Computed values

Formula  Space group  Case  Theory  Remark  Result
gas-phase reaction AlEt3(NH2Me) → AlEt3 + MeNH2  -  -  a collision-limit estimate on PBE0-D3(BJ)  not checked against measurements  log10 of an upper bound on the high-pressure rate constant in s⁻¹ (200 °C) 6.1; log10 of an upper bound on the high-pressure rate constant in s⁻¹ (300 °C) 8.2; log10 of an upper bound on the high-pressure rate constant in s⁻¹ (400 °C) 9.7
Si₂Ge≡Si• centre near the HfO2/SiO2/Si0.75Ge0.25(001) interface, Si0.75Ge0.25 pseudomorphically strained to Si  -  0.4 Å into the Si0.75Ge0.25 from interface 1, the upper (001) face of Si0.75Ge0.25 against SiO2, total charge 0, reaction: Si• + H2O → Si-OH + H  r²SCAN  one path at one site in one model; the released atom ends up bonded, not free; an end point may not be fully relaxed; the start differs between HSE06 and r2SCAN; only H's modes are counted; not checked against measurements  zero-point correction to the forward barrier (with hydrogen) -0.239 eV; zero-point correction to the forward barrier (with deuterium) -0.169 eV; zero-point correction to the reverse barrier (with hydrogen) -0.109 eV; zero-point correction to the reverse barrier (with deuterium) -0.077 eV; zero-point correction to the reaction energy (with hydrogen) -0.130 eV; zero-point correction to the reaction energy (with deuterium) -0.092 eV
2×1-reconstructed Si0.5Ge0.5(100) surface, one H per dimer atom  -  etch step (*Ge)2(*GeH)SiH + H2O(g) → (*Ge)2SiH(OH) + *GeH2 (H2O breaking the Si-Ge dimer bond), 1.22 nm² cell, Si site starting with one 1.49 Å bond to H and 2.38, 2.39 and 2.44 Å bonds to Ge  RPBE//r2SCAN+rVV10  r2SCAN+rVV10 missed its lab check on barriers; one random arrangement of the alloy  activation barrier (from the adsorbed state) 1.22 eV; transition-state energy (relative to the separated reactants) 1.32 eV; reverse barrier 1.48 eV; overall barrier (largest rise from any state to a later one) 1.32 eV
reaction Ti(C6H6)2* → Ti(cyclo[CCHCHCHCHCH])(C6H6)* + H* on Si-terminated C54-TiSi2(111) precovered with 15.4 Si per nm²  -  1.82 nm² of surface per periodic cell  harmonic transition-state theory on r2SCAN+rVV10//rev-vdW-DF2  the same calculation in rev-vdW-DF2 missed its lab check on clean surfaces' barriers; the surface itself rearranges; the layer rearranges into a lower form than its reference; the barrier may be too high, as the path starts above the reactants' lowest state; the layer is metastable; the barrier may be too low, as DFT didn't follow the whole path  log10 of the backward rate constant in s⁻¹ (300 °C, per site at unit coverages) -4.7
the reaction SiH3OCH3* → SiH2OCH3* + H* on Si-terminated NbSi2(10-12)  -  -  optB88-vdW//rev-vdW-DF2  the same calculation in rev-vdW-DF2 missed its lab check  activation barrier from the adsorbed reactant 0.04 eV; energy of the transition state relative to the gas-phase reactant -0.96 eV
hydroxylated monoclinic HfO2(-111), with 2.3 terminal OH and 2.3 bridging OH per nm²  -  surface O atom (bonded to 2 Hf, and to Hf of the adsorbate; 0.6 Å below the adsorbate-free surface's top heavy atom) beside the adsorbed product of the step O-H* + O-Hf(OH)3* → (O)2Hf(OH)2* + H2O (earlier: HfCl4 binds at O-H and loses Cl as HCl, then H2O replaces the grafted group's Cl with OH, releasing HCl (three times)), coverage 0.76 per nm²  HSE06 ΔSCF on r2SCAN+rVV10 geometries  its lab check passed, but had no case like this; the product may have lower forms  core-level O 1s binding energy (from the vacuum level of the adsorbate-free surface, calibrated to one measured line) 535.59 eV; core-level O 1s binding-energy shift (relative to the substrate's own line) 0.39 eV
Ru(0001), with a quarter layer of O in hcp hollows (2×2)  -  In atom (bonded to 3 C, and to 3 Ru of the surface) of intact adsorbed InMe3, coverage 0.99 per nm²  r2SCAN ΔSCF on r2SCAN+rVV10 geometries  not checked against measurements; at best metastable, as a reacted form is lower  core-level In 3d5/2 binding-energy shift (relative to In bonded to 3 C in gaseous InMe3, after adding the adsorbate-free surface's work function) -2.25 eV; initial-state part of the In 3d5/2 shift (relative to In bonded to 3 C in gaseous InMe3, after adding the adsorbate-free surface's work function) 0.46 eV; final-state (screening) part of the In 3d5/2 shift (relative to In bonded to 3 C in gaseous InMe3, after adding the adsorbate-free surface's work function) -2.71 eV
reaction Mo((CH3)3CN)2(N(CH3)2)2* → Mo((CH3)3CN)2(CH3NCH2)(N(CH3)2)* + H* on Mo(110) precovered with 3.4 N(CH3)2 per nm²  -  1.75 nm² of surface per periodic cell  rev-vdW-DF2  the layer rearranges into a higher form than its reference, and a lower one may exist  C-H distance in the transition state (breaking bond) 1.57 Å; magnitude of the transition state's imaginary frequency (rigid slab) 977 cm-1; net Bader charge on the adsorbate in the transition state -1.66 e; zero-point correction to the forward barrier 0.00 eV
bare W(110)  -  reaction MoCl5 → MoCl4* + Cl* at a full inhibitor layer of thiophene (bound by thiophene → C4H4S*; 2.7 per nm²), less one molecule per cell,, 1.48 nm² cell  rev-vdW-DF2//r2SCAN+rVV10  not checked against measurements  transition-state energy (relative to the separated reactants) -4.03 eV; activation barrier (from the adsorbed state) 0.00 eV; shift of the transition-state energy by the inhibitor (inhibited less uninhibited surface, each at its best site) 2.11 eV; reaction energy (from the separated reactants to the adsorbed products) -5.22 eV
O-site vacancy in a low-density amorphous InGaZnO4 model (5.53 g/cm³)  -  structure 7, 168 atoms per cell  HSE06 (relaxed in HSE06)  a learned potential made the glass; not checked against measurements  long-range migration barrier from the deepest site (charge +2) 1.69 eV
W in the Σ = 5 (210) symmetric tilt boundary of fcc Cu, tilt axis [001]  -  replacing Cu, 7.0 solute atoms per nm²  LAK + Landauer transport  the same calculation in r2SCAN missed its lab check on pure metals' clean boundaries; may not be converged  specific resistance added to the clean boundary's 0.99 fΩ m²; specific resistance 1.14 fΩ m²; mean electron reflection probability 56.7 %; Landauer conductance per area 0.4997 ×10¹⁵ S/m²
(10-14)-twin boundary in WC-prototype MoP  -  -  r²SCAN  not checked against measurements; a lower structure may exist  work of separation to the crystal's plain, relaxed faces 3.94 J/m²
reaction [WOF6]²⁻ + HF ⇌ [WF7(OH)]²⁻ in aqueous solution  -  -  ωB97M-V/SMD//B3LYP-D4 with no outer waters  not checked against measurements, and ωB97M-V/SMD's mean absolute error on binding constants is 8.1 log units  log10 of the equilibrium constant at 25 °C -15.8; standard Gibbs energy of reaction at 25 °C 90.1 kJ/mol
sapphire (aluminium oxide)  -  C in an interstitial position, total spin moment of 0 μB in the +4 charge state and 1 μB in the +3 charge state, with a metastable structure in the +4 charge state  HISS  the same atoms are lower as another defect; an unsure charge correction; such values missed their lab check  relaxation energy (charge +4, from the geometry of charge +3) 2.28 eV; Huang Rhys factor (charge +4, from the geometry of charge +3) 30; effective phonon energy (charge +4, along the +4/+3 configuration coordinate) 72 meV; relaxation energy (charge +3, from the geometry of charge +4) 2.43 eV; Huang Rhys factor (charge +3, from the geometry of charge +4) 29; effective phonon energy (charge +3, along the +4/+3 configuration coordinate) 81 meV
P42/nmc-phase Hf0.5Zr0.5O2 with 6.25% Al and 3.12% Si cation substitution, compensated by vacancies on 1.56% of the O sites  -  zero external stress, random alloy modelled by one Zr15Hf14Al2SiO63 SQS  r²SCAN  not checked against measurements; the tetragonal cell is distorted, and is tetragonal only on average  mean optical permittivity 4.69
7-layer MoS2 with AbA BcB CaC AbA BcB CaC AbA stacking  -  stacking listed bottom to top, anions in uppercase  LDA  not checked against measurements  theoretical band gap 0.56 eV
H-terminated Si(001)-(2×1) under −3.0% biaxial strain  -  reaction Si2H6(g) + H* → SiH3* + SiH4(g) (exchange with a surface group; the molecule's Si atom gives one of its own H atoms to the leaving group, and takes the surface's) at a surface Si atom, cell cross-section 2.22 nm² parallel to the surface  ωB97M-V//r2SCAN+rVV10 with a CCSD(T) cluster correction  not checked against measurements  activation barrier (from the adsorbed state) 1.98 eV; transition-state energy (relative to the separated reactants) 1.56 eV; reverse barrier (from the adsorbed products) 2.08 eV; overall barrier (largest rise from any state to a later one, desorption included) 1.98 eV
carbon  Fd-3m, #227  substitutional N atom adjacent to a substitutional Ge atom, charge -1, atom: Ge with 1 N at 1.71 Å and 3 C at 1.78 to 1.84 Å, part of the defect  r2SCAN ΔSCF  such values missed their lab check  core-level Ge 2p binding-energy shift (relative to Ge on C's site at charge 0) -0.80 eV; initial-state part of the Ge 2p shift (relative to Ge on C's site at charge 0) -0.82 eV; final-state (screening) part of the Ge 2p shift (relative to Ge on C's site at charge 0) 0.02 eV
amorphous SiO2 with 4.1×10¹⁴ OH/cm²  -  tricarbonyl(trimethylenemethane)ruthenium adsorbed on a full inhibitor layer of acetic acid (bound by AcOH + OH* → C2H3O2* + H2O; 3.4 per nm²), cell footprint 1.45 nm²  r2SCAN+rVV10  one patch of a glass that a learned potential made; the slab has a lower form  shortest distance from the molecule's C to an inhibitor's O 3.03 Å; height of the precursor's Ru above the undisturbed layer's top heavy atom 0.7 Å; net Bader charge of the adsorbed molecule 0.01 e
bare NiAl(110)  -  S atom (bonded to C, and to Al and Ni of the surface) of intact adsorbed COS, coverage 1.08 per nm²  RPBE ΔSCF on r2SCAN+rVV10 geometries  its lab check passed, but had no case like this; at best metastable, as a reacted form is lower  core-level S 2p3/2 binding energy (from the Fermi level, calibrated to one measured line) 161.98 eV
gaseous SiF2ClI⁻  -  doublet, anion of: chlorodifluoroiodosilane  ωB97X-D3(BJ)  -  smallest F-Si-I angle 96 degrees; largest F-Si-I angle 97 degrees
bare (0001) surface of β-Si3N4  -  etch step *NH2 + *NH → *N + NH3(g) (NH3 forming from NH2 and a neighbouring NH; once the site has reacted with 3 HCl), simulation cell with a 1.50 nm² cross-section parallel to the surface  transition-state theory on ωB97M-V//r2SCAN+rVV10  not checked against measurements; the initial surface may have a lower form; the products lie above the transition state; the surface is metastable, as it has a lower form  log10 of the rate constant of crossing the barrier in s⁻¹ (25 °C) -4.1; log10 of the rate constant of crossing the barrier in s⁻¹ (250 °C) 3.3; log10 of the rate constant of crossing the barrier in s⁻¹ (600 °C) 7.3
amorphous In-Ga mixed oxide with a molar In-to-Ga ratio of 1:5  -  O atom (bonded to 1 In and 2 Ga at 1.81 to 2.21 Å), non-defective cell, melt-quench realization 2  HSE06 on r2SCAN geometries  such values missed their lab check; a learned potential made the glass  quadrupole coupling C_Q of ¹⁷O 4.42 MHz
Ge(111) terminated with one Cl per outermost Ge atom  -  etch step (*Ge)GeCl3 → *GeCl + GeCl2(g) (GeCl2 leaving; once the site has reacted with 2 HCl), simulation cell with a 1.25 nm² cross-section parallel to the surface  RPBE//r2SCAN+rVV10  r2SCAN+rVV10 missed its lab check on barriers; includes the strain of a crowded layer; its electronic state is in doubt  activation barrier -0.44 eV; reverse barrier (from the adsorbed products) 0.98 eV; overall barrier (largest rise from any state to a later one, desorption included) 0.00 eV
dissociation of adsorbed AlHCl into adsorbed AlH and Cl on Ir(111)  -  -  r2SCAN+rVV10//rev-vdW-DF2  this method puts whole depositions too far uphill; a bond is so stretched that an adsorbate may be little more than its pieces  reaction energy (each species adsorbed separately) 1.17 eV
interstitial Sn in amorphous TiSi  -  initial guess: largest voids, structure relaxed, mean across sites  r²SCAN  a learned potential made the glass  Bader charge of Sn (at the easiest hop's saddle) -0.37 e; Bader volume of Sn (at the easiest hop's saddle) 22.6 Å³; magnetic moment of Sn (at the easiest hop's saddle) 0.0 μB; distance from Sn to its nearest atom (at the easiest hop's saddle) 2.59 Å
SiH3(NMe2) adsorbed on hydroxylated wurtzite ZnO(0001), with 5.6 bridging OH per nm²  -  adsorbed as the whole molecule, 0.92 per square nanometre  r2SCAN+rVV10  the slab has an unscreened polarization field; a bond of the surface opens  net Bader charge on the adsorbate 0.22 e; vacuum level shift on adsorption 0.73 eV
aluminum substituted on the zirconium site at the 180° domain wall on (100) in ferroelectric Pca2_1 ZrO2  -  with the tetragonal pattern reversed and the polar layers in register, charge -1, defect at (0, 0, 0) of the non-polar parent's cell, one defect per 51 Å² of wall  HSE06 on r2SCAN+rVV10 geometries  not checked against measurements; uncorrected for its images' field, which can attract the wall  size of its energy difference between the two domains 0.009 eV
interstitial Ag in amorphous Ta50N32O18  -  initial guess: largest voids, structure relaxed, mean across sites  r²SCAN  a learned potential made the glass  Bader charge of Ag (at the easiest hop's saddle) 0.33 e; Bader volume of Ag (at the easiest hop's saddle) 17.6 Å³; magnetic moment of Ag (at the easiest hop's saddle) 0.0 μB; distance from Ag to its nearest atom (at the easiest hop's saddle) 2.16 Å
amorphous oxide with a metal composition of In:Ga:Zn = 3:1:2  -  In atom (bonded to 5 O; 3.78 Å from the defect) at an O vacancy (charge +2; the missing O was bonded to 3 In; nearest metals In at 2.1 Å, In at 2.2 Å, In at 2.6 Å, In at 2.7 Å and Zn at 3.6 Å)  r²SCAN  not checked against measurements; a learned potential made the glass; without the cell's charged background, about 0.2 eV higher per unit of positive charge; with the core hole its sign may differ  initial-state In 1s binding-energy shift (relative to its element's mean in the defect-free film) -0.17 eV; initial-state In 1s binding-energy shift (relative to the same atom without the defect) 0.04 eV
gallium-doped wurtzite Al0.67Sc0.33N (8.33% of cation sites)  -  0 GPa, one Al28Sc16Ga4N48 quasirandom supercell, spatially uniform +P to −P switching through P6_3/mmc  PBEsol  not checked against measurements  switching barrier 68.2 meV per formula unit; energy of the reversed state relative to the start, with the dopants left in place 2.0 meV per formula unit
reactant complex of the gas-phase oxidative addition Ru(dmbd)(CO)2 + Si2H6 → Ru(SiH3)2(dmbd)(CO)2  -  singlet; dmbd: 2,3-dimethylbutadiene  ωB97X-D3(BJ)  -  Si-Si distance (bond that the reaction breaks) 2.34 Å; Si-Si Mayer bond order (bond that the reaction breaks) 0.93; Ru-Si distance (shorter bond that the reaction forms) 2.43 Å; Ru-Si Mayer bond order (shorter bond that the reaction forms) 0.68; Ru-Si distance (longer bond that the reaction forms) 3.98 Å; Ru-Si Mayer bond order (longer bond that the reaction forms) 0.00